DFT results

1. wurtzite gallium(III) nitride in P63mc, #186, pair made of germanium at the gallium position and calcium at the gallium position, charge +1, spin 1/2, about C1 symmetry, nucleus: Ga with 4 N at 1.92 to 1.96 Å, 1.96 Å from the atom with the most spin, the higher in isotropic coupling's size of 2 such: HSE06 hybrid DFT CQ(⁶⁹Ga) 20.8 MHz, electric field gradient asymmetry parameter 0.46, Voronoi spin population of the atom -0.008 electrons, s-orbital spin population in the atom's PAW sphere -0.006 electrons, net p-electron spin within the atom's projector augmented-wave sphere -0.012 electrons, d-orbital spin population in the atom's PAW sphere 0.008 electrons
2. β-gallia in C2/m, #12, pair made of nitrogen at the oxygen position and iron at the gallium position, charge +1, spin 5/2, on the Ga site with 6 O at a mean 2.00 Å and the O site with 3 Ga at a mean 1.87 Å, about Cs symmetry, nucleus: Ga with 4 O at 1.83 to 1.86 Å, 3.34 Å from the atom with the most spin, mean of 2 alike: DD-PBE0 on HSE06 geometries CQ(⁶⁹Ga) 15.8 MHz, Voronoi spin population of the atom 0.006 electrons